First-principles data

The reaction Ge-Ge + H2S → Ge-SH + H-Ge of one molecule with one Ge-Ge bond in GeSe glass (at one 2.6 Å bond picked for a low transition state, with the attacked Ge bonded to 2 Se and 1 Ge, and the leaving Ge to 2 Se and 2 Ge at angles of 103°, 110° and 127° to the bond, in the product) was studied in r²SCAN+rVV10 (remark: a learned potential made the glass; other bonds change too), where its Bader charge of the attacked Ge equals 0.76 e, its Bader charge of the leaving Ge equals 0.86 e, its Bader charge of the molecule's S equals -0.40 e and its Bader charge of the transferred H equals -0.28 e.

Within r²SCAN+rVV10, the reaction Ge-Se + NH3 → Ge-NH2 + H-Se of one molecule with one Ge-Se bond in GeSe2 glass (transition state of the reaction at one 2.37 Å bond chosen for a low-energy saddle point, where the Ge under attack has 4 Se neighbours and the leaving Se has 2 Ge, its other bond lying at 101° to this one) (remark: a learned potential made the glass; a higher saddle may lie on the way) is found to have a Bader charge of the attacked Ge of 1.33 e, a Bader charge of the leaving Se of -0.14 e, a Bader charge of the molecule's N of -1.31 e and a Bader charge of the transferred H of -0.06 e.

The reaction Ge-S + NH3 → Ge-NH2 + H-S of one molecule with one Ge-S bond in amorphous GeS2 (at one 2.22 Å bond picked as typical, with the attacked Ge bonded to 4 S, and the leaving S to 2 Ge at an angle of 100° to the bond, with the molecule beside it, before it reacts) was studied in r²SCAN+rVV10 (remark: a learned potential made the glass; other bonds change too), where its Bader charge of the attacked Ge equals 1.39 e, its Bader charge of the leaving S equals -0.69 e, its Bader charge of the molecule's N equals -1.29 e and its Bader charge of the transferred H equals 0.46 e.